{"compound": "hydroxylated monoclinic HfO2(-111) slab carrying 2.3 terminal OH groups, 2.3 bridging OH groups and 2.3 H2O molecules per square nanometer of surface", "system": "O atom (bonded to C, and to Hf of the surface) of intact adsorbed acetic acid, surface coverage 0.76 nm⁻²", "method": "HSE06 ΔSCF on r2SCAN+rVV10 geometries", "remark": "not checked against measurements; at best metastable, as a reacted form is lower", "O 1s core-level shift (CLS) from the line of O bound to C in gas-phase AcOH [eV]": -0.75}
{"compound": "amorphous multicomponent oxide with In, Ga and Zn cations in a mole ratio of 1:4:1", "system": "O atom (of a hydroxyl; neighbours Ga at 1.87 Å (which has 4 O), Ga at 2.15 Å (5 O), In at 2.34 Å (6 O); H at 0.995 Å; 1.0 Å from the defect) at interstitial H (charge +1; as a hydroxyl; nearest metals Ga at 2.2 Å, Zn at 2.4 Å, Ga at 2.7 Å, In at 2.8 Å and In at 2.9 Å)", "method": "LAK ΔSCF on r2SCAN geometries", "remark": "a learned potential made the glass; without the cell's charged background, about 0.2 eV higher per unit of positive charge", "O 1s core-level binding energy shift relative to the O average in the defect-free film [eV]": 1.71}
{"compound": "amorphous multicomponent oxide with In, Ga and Zn cations in a mole ratio of 2:3:1", "system": "O atom (neighbours Zn at 1.93 Å (which has 4 O), In at 2.10 Å (5 O), In at 2.16 Å (5 O); 2.26 Å from the defect) at an O vacancy holding one H (charge +1; as H on metal; the missing O was bonded to 2 In and 1 Ga; nearest metals Ga at 1.9 Å, In at 1.9 Å, In at 2.5 Å, Ga at 2.9 Å and Zn at 3.0 Å)", "method": "LAK ΔSCF on r2SCAN geometries", "remark": "not checked against measurements; a learned potential made the glass; without the cell's charged background, about 0.2 eV higher per unit of positive charge", "O 1s core-level binding energy shift relative to the O average in the defect-free film [eV]": 0.25}
{"compound": "amorphous Ta2O5 capacitor with TiN(001) electrodes and 5.2 excess O atoms per nm²", "system": "O atom (bonded to 2 Ta at 1.90 to 2.05 Å with an angle of 130°; 1.8 Å from the defect's centre; 3.2 Å into the amorphous Ta2O5 from the electrode's outer plane) at an O vacancy (1.9 Å into the amorphous Ta2O5 from the electrode's outer plane) in a stack", "method": "r2SCAN ΔSCF", "remark": "atoms' shifts narrowly missed their lab check; one small model of the interface; a lower structure may be missing; the shift's zero is unsure by a few tenths of an eV", "O 1s BE shift (reference: mean peak position in defect-free amorphous Ta2O5, 3–5.5 Å from the metal) [eV]": -0.25}
{"compound": "amorphous indium gallium oxide with an atomic In:Ga ratio of 1:5", "system": "O atom (neighbours Ga at 1.86 Å (which has 5 O), Ga at 1.89 Å (5 O), In at 2.11 Å (6 O)), pristine, quenched model 4", "method": "LAK ΔSCF on r2SCAN geometries", "remark": "not checked against measurements; a learned potential made the glass", "O 1s core-level binding energy shift relative to the O average in the defect-free film [eV]": -0.58}
{"compound": "amorphous HfO2 film on amorphous SiO2", "system": "O atom (bonded to 3 Hf at 2.06 to 2.22 Å; 2.2 Å from the defect's centre; 2.2 Å into the amorphous HfO2 from the interface) at an O vacancy with added H (charge +1; 1.2 Å into the amorphous HfO2 from the interface) in a stack", "method": "PBEsol ΔSCF on HSE06 geometries", "remark": "atoms' shifts narrowly missed their lab check; one small model of the interface", "change in the same atom's O 1s binding energy on introducing the defect [eV]": 0.32, "initial-state component of the O 1s CLS vs. the same atom in the defect-free cell [eV]": 0.36, "screening part of the defect-induced O 1s core-level shift (same atom, with vs. without the defect) [eV]": -0.04}
{"compound": "(0001)-oriented hexagonal La2O3 with a hydroxylated surface carrying 10.0 OH sites per nm²", "system": "O atom (in C5H7O2; bonded to C, and to La of the surface) of reacted acetylacetone (enol) (split into C5H7O2 (on La) and H (on O)), surface coverage 0.83 nm⁻²", "method": "r2SCAN ΔSCF on r2SCAN+rVV10 geometries", "remark": "not checked against measurements; one of several forms of this termination; the surface is metastable, as it has a lower form; other products may be lower; a little less sure, as it converged slowly", "O 1s binding energy minus that of O bonded to C in gaseous acetylacetone [eV]": -2.12, "screening (final-state) part of the O 1s binding-energy shift vs. O bonded to C in gas-phase acetylacetone [eV]": -1.34}
{"compound": "amorphous indium zinc oxide with an atomic In:Zn ratio of 5:1", "system": "O atom (neighbours Zn at 2.00 Å (which has 5 O), Zn at 2.02 Å (4 O), Zn at 2.16 Å (5 O), In at 2.18 Å (5 O); 2.75 Å from the defect) at an O vacancy (charge 0; the missing O was bonded to 3 In; nearest metals In at 1.8 Å, In at 1.9 Å, In at 2.2 Å, Zn at 3.4 Å and Zn at 3.5 Å)", "method": "HSE06 ΔSCF on r2SCAN geometries", "remark": "not checked against measurements; a learned potential made the glass; it may ionize in a larger cell; includes a lasting rearrangement of the glass", "O 1s core-level binding energy shift relative to the O average in the defect-free film [eV]": -0.25}
{"compound": "amorphous indium zinc oxide with an atomic In:Zn ratio of 1:1", "system": "O atom (neighbours Zn at 1.96 Å (which has 4 O), In at 2.11 Å (5 O), In at 2.17 Å (4 O), In at 2.37 Å (6 O); 2.52 Å from the defect) at an O vacancy (charge +2; the missing O was bonded to 4 In; nearest metals In at 2.2 Å, In at 2.3 Å, In at 2.4 Å, In at 2.8 Å and Zn at 3.2 Å)", "method": "LAK ΔSCF on r2SCAN geometries", "remark": "not checked against measurements; a learned potential made the glass; without the cell's charged background, about 0.2 eV higher per unit of positive charge", "O 1s core-level binding energy shift relative to the O average in the defect-free film [eV]": 1.00}
{"compound": "HfO2/SiO2 on Si0.75Ge0.25(001) strained to Si", "system": "O atom (bonded to 2 Si at 1.61 to 1.65 Å with an angle of 138°; 4.7 Å from the defect's centre; 1.0 Å into the amorphous SiO2 from the Si0.75Ge0.25/SiO2 interface at the channel's upper face) at an O vacancy with added 2 F (charge 0; 0.2 Å into the Si0.75Ge0.25 from the Si0.75Ge0.25/SiO2 interface at the channel's upper face) in a stack", "method": "HSE06 ΔSCF", "remark": "atoms' shifts narrowly missed their lab check; one small model of the interface; the alloy is an ordered stand-in", "O 1s binding energy shift with respect to the average peak position within the amorphous SiO2 on top of the channel without the defect [eV]": -0.86}
{"compound": "GeO2 on Ge(001)", "system": "O atom (bonded to 2 Ge at 1.74 to 1.75 Å with an angle of 135°; 2.6 Å from the defect's centre; 2.8 Å into the amorphous GeO2 from the interface) at an O vacancy (charge 0; 2.6 Å into the amorphous GeO2 from the interface) in a stack", "method": "r2SCAN ΔSCF on HSE06 geometries", "remark": "atoms' shifts narrowly missed their lab check; one small model of the interface", "EB − ⟨EB⟩ for O 1s (average taken inside the amorphous GeO2 without the defect) [eV]": -0.19}
{"compound": "amorphous multicomponent oxide with In, Ga and Zn cations in a mole ratio of 3:2:1", "system": "O atom (neighbours Zn at 2.04 Å (which has 4 O), Zn at 2.05 Å (3 O), In at 2.06 Å (6 O), In at 2.13 Å (6 O); 3.56 Å from the defect) at an O vacancy holding one H (charge -1; as H on metal; the missing O was bonded to 1 In, 1 Ga and 1 Zn; nearest metals In at 1.9 Å, Ga at 2.0 Å, Zn at 2.4 Å, In at 2.5 Å and Ga at 3.0 Å)", "method": "r2SCAN ΔSCF", "remark": "not checked against measurements; a learned potential made the glass; it may ionize in a larger cell; metals trap two of the electrons, and in HSE06 such forms are almost never as stable as charge +1; includes a lasting rearrangement of the glass; without the cell's charged background, about 0.2 eV higher per unit of positive charge", "O 1s core-level binding energy shift relative to the O average in the defect-free film [eV]": -0.15}
{"compound": "amorphous multicomponent oxide with In, Ga and Zn cations in a mole ratio of 4:1:1", "system": "O atom (of a hydroxyl; neighbours Ga at 1.92 Å (which has 5 O), In at 2.08 Å (5 O); H at 0.980 Å; 0.98 Å from the defect) at interstitial H (charge +1; as a hydroxyl; nearest metals Zn at 2.3 Å, Ga at 2.5 Å, In at 2.6 Å, In at 3.4 Å and In at 3.4 Å)", "method": "LAK ΔSCF on r2SCAN geometries", "remark": "a learned potential made the glass; includes a lasting rearrangement of the glass; without the cell's charged background, about 0.2 eV higher per unit of positive charge", "O 1s core-level binding energy shift relative to the O average in the defect-free film [eV]": 1.71}
{"compound": "amorphous HfO2 film on amorphous InGaZn4O7", "system": "O atom (bonded to 2 Zn at 2.06 to 2.20 Å, 1 In at 2.14 Å and 1 Hf at 2.16 Å; 3.1 Å from the defect's centre; 1.0 Å into the amorphous InGaZn4O7 from the interface) at an O vacancy (charge +2; 0.6 Å into the amorphous InGaZn4O7 from the interface) in a stack", "method": "HSE06 ΔSCF", "remark": "atoms' shifts narrowly missed their lab check; one small model of the interface; includes a wider rearrangement of the stack", "change in the same atom's O 1s binding energy on introducing the defect [eV]": 0.62}
{"compound": "hydroxylated wurtzite ZnO(10-10), with 3.0 terminal OH, 3.0 bridging OH and 3.0 H2O per nm²", "system": "O atom (in C5H7O2; bonded to C, and to Zn of the surface; one of 2 alike) of reacted acetylacetone (enol) (split into C5H7O2 (on Zn) and H (on O)), coverage 0.75 per nm²", "method": "HSE06 ΔSCF on r2SCAN+rVV10 geometries", "remark": "not checked against measurements; other products may be lower", "O 1s binding energy minus that of O bonded to C in gaseous acetylacetone [eV]": -1.22}
{"compound": "amorphous ZrO2 film on amorphous Al2O3", "system": "O atom (bonded to 3 Al at 1.73 to 1.87 Å; 2.7 Å from the defect's centre; 5.7 Å into the amorphous Al2O3 from the interface) at an O vacancy (charge 0; 4.2 Å into the amorphous Al2O3 from the interface) in a stack", "method": "r2SCAN ΔSCF on HSE06 geometries", "remark": "atoms' shifts narrowly missed their lab check; one small model of the interface", "change in the same atom's O 1s binding energy on introducing the defect [eV]": -0.39}
{"compound": "monoclinic HfO2(010) between Pt(111) electrodes", "system": "O atom (bonded to 3 Hf at 2.02 to 2.22 Å; 2.6 Å from the defect's centre; 3.7 Å into the monoclinic HfO2(010) from the electrode's outer plane) at interstitial O (1.9 Å into the monoclinic HfO2(010) from the electrode's outer plane) in a stack", "method": "r2SCAN ΔSCF", "remark": "atoms' shifts narrowly missed their lab check; one small model of the interface", "change in the same atom's O 1s binding energy on introducing the defect [eV]": -0.32}
{"compound": "HfZrO4", "space_group": "Pc", "system": "Ga on Hf's site next to La on Zr's site, polar orthorhombic phase, Hf and Zr in alternate (001) planes, charge -2, atom: O with 1 Hf at 2.03 Å and 2 Zr at 2.11 to 2.12 Å, 2.7 Å from the defect", "method": "r2SCAN ΔSCF", "remark": "such values missed their lab check", "O 1s XPS chemical shift vs. the equivalent site in the defect-free crystal [eV]": -0.85, "ΔEB(O 1s) relative to the perfect-crystal O site average [eV]": -0.63, "O 1s BE shift due to initial-state effects, relative to the same lattice site in the pristine bulk [eV]": -0.83, "ΔEB(O 1s) due to final-state effects (vs. the same site in the pristine host) [eV]": -0.02}
{"compound": "amorphous multicomponent oxide with In, Ga and Zn cations in a mole ratio of 2:1:3", "system": "O atom (neighbours Ga at 1.88 Å (which has 4 O), In at 2.18 Å (5 O), In at 2.25 Å (4 O), In at 2.34 Å (5 O); 2.6 Å from the defect) at an O vacancy (charge 0; the missing O was bonded to 3 In; nearest metals In at 1.9 Å, In at 2.0 Å, In at 2.6 Å, Ga at 2.7 Å and Ga at 3.2 Å)", "method": "HSE06 ΔSCF on r2SCAN geometries", "remark": "not checked against measurements; a learned potential made the glass", "O 1s core-level binding energy shift relative to the O average in the defect-free film [eV]": -0.12}
{"compound": "amorphous In-Ga-Zn oxide (In:Ga:Zn = 1:3:2)", "system": "O atom (neighbours Ga at 1.84 Å (which has 4 O), Ga at 1.88 Å (4 O), Ga at 1.98 Å (5 O), In at 2.53 Å (6 O); 2.4 Å from the defect) at an O vacancy (charge +2; the missing O was bonded to 1 In, 2 Ga and 1 Zn; nearest metals In at 2.1 Å, Zn at 2.3 Å, Ga at 2.4 Å, Ga at 2.4 Å and In at 2.8 Å)", "method": "LAK ΔSCF on r2SCAN geometries", "remark": "not checked against measurements; a learned potential made the glass; without the cell's charged background, about 0.2 eV higher per unit of positive charge", "O 1s core-level binding energy shift relative to the O average in the defect-free film [eV]": 0.79}
{"compound": "α-cristobalite SiO2(101) with 4.9 single silanols per nm²", "system": "O atom (in C4H10GaO3; bonded to C and O) of the adsorbed product of the step O-GaEt2* + O3 → O-GaEt(CH2CH2-OOOH)* (earlier: GaEt3 binds at O-H and loses Et as C2H6), coverage 0.61 per nm²", "method": "HSE06 ΔSCF on r2SCAN+rVV10 geometries", "remark": "not checked against measurements; the product may have lower forms; less sure, as electrons probably drifted into a level that the hole pulls down", "chemical shift ΔEb of the oxygen 1s binding energy relative to oxygen bonded to oxygen in O3 vapour [eV]": -2.78}
{"compound": "amorphous gallium zinc oxide with an atomic Ga:Zn ratio of 2:1", "system": "O atom (of those within 4 Å) whose 1s level changes most at an O vacancy (charge 0)", "method": "LAK ΔSCF on r2SCAN geometries", "remark": "not checked against measurements; a learned potential made the glass; some sites include a lasting rearrangement of the glass", "ΔEB(O 1s) averaged over the 3 sites with a first coordination shell of 1 Ga and 3 Zn, measured from the mean O value in the film without defects [eV]": 0.07}
{"compound": "SiO2 on (1-100)-oriented SiC (4H polytype)", "system": "O atom (bonded to 2 Si at 1.65 Å with an angle of 116°; bonded to the added Si; 1.6 Å into the amorphous SiO2 from the interface) at Si on C's site (charge 0; 0.2 Å into the amorphous SiO2 from the interface) in a stack", "method": "PBEsol ΔSCF on HSE06 geometries", "remark": "atoms' shifts narrowly missed their lab check; one small model of the interface", "EB − ⟨EB⟩ for O 1s (average taken inside the amorphous SiO2 without the defect) [eV]": -0.90, "initial-state term of the O 1s XPS chemical shift, measured from the mean peak position within the amorphous SiO2 layer of the model without the defect [eV]": 0.03, "O 1s CLS, screening part (ref. mean line inside defect-free a-SiO2) [eV]": -0.93}
{"compound": "HfO2/Si(001) interface", "system": "O atom (bonded to 3 Hf at 2.00 to 2.12 Å; 2.6 Å from the defect's centre; 3.8 Å into the amorphous HfO2 from the interface) at an O vacancy (charge 0; 3.2 Å into the amorphous HfO2 from the interface) in a stack", "method": "PBEsol ΔSCF on HSE06 geometries", "remark": "atoms' shifts narrowly missed their lab check; one small model of the interface", "change in the same atom's O 1s binding energy on introducing the defect [eV]": -0.02, "initial-state component of the O 1s CLS vs. the same atom in the defect-free cell [eV]": 0.10, "screening part of the defect-induced O 1s core-level shift (same atom, with vs. without the defect) [eV]": -0.12}